{"formula": "cubic platinum dialuminide (PtAl2)", "sg": "No. 225", "case": "S at a vacancy trap on the Al sublattice, S coordinated by 4 Pt and 6 Al", "xc": "DFT-r2SCAN", "minimum S-Pt distance [angstrom]": 2.56, "minimum S-Al distance [angstrom]": 3.01, "distance from S to the nearest ideal Al lattice site (vacant) [angstrom]": 0.00}